DFT results

rev-vdW-DF2//r2SCAN+rVV10 predicts that AlHMe2 adsorbed on α-cristobalite SiO2(101) with 2.4 OSiMe3 and 2.4 OH per nm² (coverage 0.61 per nm², intact) (remark: not checked against measurements; distant slab atoms move, so it may depend on the cell's size; one of several forms of this termination; counts from the monomer, though the vapour can be largely dimers) has an adsorption energy (negative if bound) of -0.99 eV.
r2SCAN+rVV10 gives hexafluoroacetylacetone (enol) adsorbed on hydroxylated monoclinic HfO2(-111), with 2.3 terminal OH and 2.3 bridging OH per nm² (coverage 0.76 per nm², intact) (remark: not checked against measurements; at best metastable, as a reacted form is lower in r2SCAN+rVV10; a bond of the surface opens) an adsorption energy (negative if bound) of -1.79 eV.
RPBE-D3//r2SCAN+rVV10 predicts that adsorbed ReF₆ on hydroxylated alpha-Al₂O₃(0001), 15.3 bridging OH/nm² (coverage 0.73 per nm², intact) (remark: not checked against measurements; a bond of the surface opens) has an adsorption energy (negative if bound) of -0.69 eV.
rev-vdW-DF2//r2SCAN+rVV10 gives SiH(NMe2)3 adsorbed on Si(100)-(2×1), with one NH2 and one H on each dimer, and every NH2 on the same side of the row (coverage 0.85 per nm², intact) (remark: not checked against measurements) an adsorption energy (negative if bound) of -0.57 eV.